{"compound": "RhRb2Cl4F2", "space_group": "#12", "method": "r2SCAN+rVV10 shifted to the HSE06 gap", "refractive index at 589 nm (nearly perpendicular to the bc plane)": 1.24, "refractive index at 589 nm (at 9° from c)": 1.71, "refractive index at 589 nm (along b)": 1.82}
{"compound": "Tl2HI2", "space_group": "#12", "method": "r2SCAN shifted to the HSE06 gap + SOC", "refractive index at 589 nm (at 4° from c)": 2.69, "refractive index at 589 nm (along b)": 2.84, "refractive index at 589 nm (nearly perpendicular to the bc plane)": 2.90}